Computed values

formula, case, theory, remark, (+2/+1) charge transition level above the VBM of amorphous La2O3 [eV]
O-vacancy defect near the interface of an amorphous La2O3 film on amorphous SiO2, "5.8 Å into the amorphous La2O3 from interface 2, at a site bonded to 3 La", r2SCAN meta-GGA, one site in one model; the glass itself may hold the carrier; a lower structure may be missing; the same calculation in HSE06 missed its lab check, 3.16